At the MVS level, the Ir-Cu-Al compound Ir3CuAl4 (P2/m) shows a computed E_gap of 0.0 eV.
According to HSE06+D3, titanium trisulphide (P21/m) ([100]–[010] shear strain: +5.4%) has an average nearest-neighbor distance of 2.226 angstrom, a shortest Ti–neighbor distance in the first coordination shell of 2.438 angstrom and a first-shell Ti bond distance (max.) of 2.633 angstrom.
At the MS0 level, the Li-Ni compound LiNi5 (Cmmm) shows a magnetic moment of 0.6 Bohr magnetons per atom.
At the PET-MAD-S 1.6 (machine-learned potential) level, In3Ga3P2As4 (P3m1) shows an enthalpy of formation of -0.4 eV/atom.
At the PET-OMat-S (machine-learned potential) level, Ni3AlAg2Cu9 (Cm) shows an atomic volume of 13 Å^3/atom.
According to MN12-SX, Hf4Pd4TlInSb2 (I-4) has a computed min. direct gap of 0.660 eV.
At the DFT-PBEsol level, the Nb-Co-Al compound Nb2Co3Al3 (P4mm) (+0.75% uniaxial deformation along [110]) shows an average DOS within approximately ±0.2 eV of the Fermi level of 0.707 states/eV per atom, an energy difference ΔE with respect to the unstrained lattice of 0.545 meV per atom and a uniaxial stress (tension positive) of 2.004 GPa.
At the PET-MAD-S 1.6+D3(BJ) (machine-learned potential) level, the magnesium cadmium mercury telluride MgCdHgTe3 (C2221) shows an enthalpy of formation of -0.6 eV/atom.
At the SevenNet-l3i5 (machine-learned potential) level, the Sr-Li-Pd compound Sr3LiPd3 (Cmcm) ([010]–[100] shear strain: +5.4%) shows an energy difference ΔE with respect to the unstrained lattice of 4.077 meV per atom and a shearing stress of 0.929 GPa.
At the HISS level, orthorhombic SrCuO2 (under uniaxial strain of +2% in the [010] direction, other dimensions fixed) shows a magnetic moment of 0.2 Bohr magnetons per atom.
At the DFT-PBEsol level, the barium calcium ruthenium oxide BaCaRu2O6 (P3m1) shows an average DOS within approximately ±0.2 eV of the Fermi level of 0.669 states/eV per atom.
At the DFT-HSE06 level, the Ba-Ni-Pb compound BaNiPb2 (Cmcm) shows an atomic volume of 28 Å^3/atom.
According to PBEsol+DMFT, the Ti-Co-Ni compound TiCo3Ni5 (Imm2) has a computed E_gap of 0.0 eV.
At the DFT-HSE06 level, Sc2SiSe (R-3m) (+1.5% uniaxial strain along [11-20]) shows an average DOS within approximately ±0.2 eV of the Fermi level of 0.129 states/eV per atom.
According to DFT-HSE06, the cesium vanadium selenide CsVSe2 (C2/c) (FM) (remark: doubtful: a missing or small moment may come from starting with too little spin, or none) has a magnetic moment of 0.0 Bohr magnetons per atom.
According to DFT-r2SCAN, HgGaSbTe (R3m) has a computed E_gap of 0.0 eV.
According to DFT-PBEsol, the Li-Ag compound LiAg2 (Fd-3m) has an enthalpy of formation of -0.1 eV/atom.
According to DFT-r2SCAN, Ba2CuNi3P8 (P-4m2) has an a-axis length of 6.547 angstrom, a c lattice constant of 5.811 angstrom, a density of 5.080 g/cm3 and an average nearest-neighbor distance of 2.364 angstrom.
According to r2SCAN+D3(BJ), the Ta-Ti-Nb compound Ta2TiNb12 (I4/m) has an average DOS within approximately ±0.4 eV of the Fermi level of 1.382 states/eV per atom.
According to rVV10, the tantalum cobalt telluride TaCoTe5 (Cmcm) has an atomic volume of 27 Å^3/atom.
According to HSE06+D3(BJ), In2Ga4SeS5 (Cm) ([010]–[100] shear strain: +3.6%) has a computed min. direct gap of 1.970 eV.
According to DFT-r2SCAN, InNbO4 (P2/c) (+1.5% uniaxial strain along [010]) (remark: doubtful) has a directionally averaged hole effective mass (harmonic mean) of 2.031 m_e.
At the DFT-r2SCAN level, CuPt-ordered In2AsSb (R3m) shows an atomic volume of 32 Å^3/atom.
At the MN12-SX level, C6H8O4 (P-1) shows a computed min. direct gap of 4.870 eV.
At the rev-vdW-DF2 level, SnCu2SbBi2 (Cm) (on the lattice of SnAu2SbBi2) shows a computed E_gap of 0.0 eV.
According to DFT-r2SCAN, the Ni-Zn-Ga compound NiZn2Ga (P63/mmc) has an average DOS within approximately ±0.2 eV of the Fermi level of 0.243 states/eV per atom.
At the DFT (LDA) level, the zirconium iridium palladium silicide Zr2IrPd3Si4 (P-4m2) shows an average DOS within approximately ±0.2 eV of the Fermi level of 0.282 states/eV per atom.
According to HSE06+D3(BJ), AlSbSe2Te (P3m1) has an enthalpy of formation of -0.5 eV/atom.
According to rev-vdW-DF2, VZrS2Se2 (P-3m1) has a density of 4.763 g/cm3, an average nearest-neighbor distance of 2.534 angstrom, an a-axis length of 3.528 angstrom, a c lattice constant of 11.78 angstrom and an average of the 6 shortest interatomic distances from the Zr site of 2.544 angstrom.
At the DFT-PBEsol level, L12 Fe3Pt (Pm-3m) shows an enthalpy of formation of 0.0 eV/atom.
According to SevenNet-l3i5+D3(BJ) (machine-learned potential), RbGdSeS (P2/m) (remark: without LO-TO splitting) has a highest phonon wavenumber at q = 0 (without LO–TO splitting) of 232 cm^-1.
At the DFT-r2SCAN level, RuRh4Ni5 (P3m1) (+2.25% biaxial strain in the (0001) plane, other dimensions held) shows a magnetic moment of 0.6 Bohr magnetons per atom.